r²SCAN+rVV10 gives Br4 Hg1 Tl2 (space group Pbam) a minimum optical phonon frequency at q = 0 of 17 1/cm, a highest phonon frequency at Γ with the non-analytical term correction of 179 1/cm and a mean wavenumber of the polar vibrational modes of 34 1/cm.